Rb2PdCl3Br (space group Amm2) by PET-MAD-S 1.6+D3(BJ) (machine-learned potential) -> arithmetic mean of the Voigt and Reuss shear moduli 9.33 GPa, Young's modulus (Voigt–Reuss–Hill average) 22.93 GPa, max. Γ phonon freq. (computed cell) 312.9 1/cm, Poisson's ratio (Voigt–Reuss–Hill average) 0.229, polycrystalline longitudinal sound velocity 2.791 km/s, isotropic aggregate V$_{S}$ 1.654 km/s
orthorhombic Sc$_{2}$ZnAl$_{3}$ (space group Pmm2, No. 25) by GAM -> volume per atom 18 Å3/atom
tetragonal KInF$_{2}$Cl$_{2}$ (space group P4/mmm, No. 123) by PET-MAD-S 1.6 (machine-learned potential) -> wavenumber of the lowest-lying optical phonon at the Brillouin zone centre (negative if imaginary) 60.19 1/cm
TiS (space group P-6m2) by DFT-PBEsol (remark: without LO-TO splitting) -> highest-frequency Γ mode without LO–TO splitting 388 1/cm